Crystal; Case; Functional; Remark; log10 of the site-normalised net rate (s⁻¹) at 150 °C, parallel reactions not considered; log10 of the site-normalised net rate (s⁻¹) at 250 °C, parallel reactions not considered; log10 of the site-normalised net rate (s⁻¹) at 350 °C, parallel reactions not considered
amorphous HfO2 with 6.7 OH per nm²; "reaction O-H* + Hf(NMe2)4 → O-Hf(NMe2)3* + HNMe2 (Hf(NMe2)4 = tetrakis(dimethylamido)hafnium) at a full inhibitor layer of butylamine (bound by BuNH2 + OH* → C4H10N* + H2O; 4.2 per nm²), 1.19 nm² cell, gas at 10 Pa"; transition-state theory on ωB97M-V//r2SCAN+rVV10; "not checked against measurements; a surface atom is drawn up, over an unknown barrier; an unconfirmed saddle; one patch of a glass that a learned potential made; with estimated vibrations"; -24.8; -21.1; -18.6